Simulation summary

We ran PBE0 on rhombohedral ordered Mg0.4Zn0.6S0.8Se0.2 [R3m, #160] and found that its calculated band gap is 3.55 eV.